DFT results

α-cristobalite SiO₂(101) with a single-silanol surface concentration of 4.9 × 10¹⁴ cm⁻², reaction O-H* + InMe2(dmp) → O-InMe(dmp)* + CH4 (first ligand exchange; dmp = 3-dimethylaminopropyl), simulation cell of area 1.63 nm²; transition-state theory on rev-vdW-DF2//r2SCAN+rVV10 (remark: r2SCAN+rVV10 missed its lab check on barriers); common logarithm of the rate coefficient in s⁻¹ for reaction from the adsorbed state at T = 100 °C: 7.3; common logarithm of the rate coefficient in s⁻¹ for reaction from the adsorbed state at T = 200 °C: 8.5; common logarithm of the rate coefficient in s⁻¹ for reaction from the adsorbed state at T = 300 °C: 9.4; common logarithm of the rate coefficient in s⁻¹ for reaction from the adsorbed state at T = 400 °C: 10.0